Calculated properties

MnCoSe2 [P-4m2], sheet, 2 layers by rVV10 (remark: doubtful) -> work function 4.42 eV
Cu3Au-type MnPd3, (1 1 1) facet, 4.4 Å slab by DFT-r2SCAN -> work function 4.92 eV
Nb5W4Al [P4/mmm], (101) surface, 6.4 Å film by DFT-r2SCAN -> work function 3.85 eV
HfV2P [No. 63], (1 1 0) facet, 12.6 Å slab by DFT-PBEsol -> work function 3.88 eV